First-principles data

Calculations on H interstitial near the interface of coherent Si0.5Ge0.5 on Si(001) (z = 7.4 Å into Si0.5Ge0.5 from interface 1, at charge +1 1 Ge and 1 Si neighbours, at charge -1 1 Si neighbours) with HSE06 hybrid DFT (remark: one site in one model; shallow levels aren't counted) yield a charge state with minimum formation energy at the Si0.5Ge0.5 VBM of 1 e and a stable charge state at the CBM of Si0.5Ge0.5 of -1 e.